Simulation summary

Al$_2$Ni$_3$GeSe$_4$ [P6$_3$/mmc] by r²SCAN+rVV10 → computed band gap 0.00 eV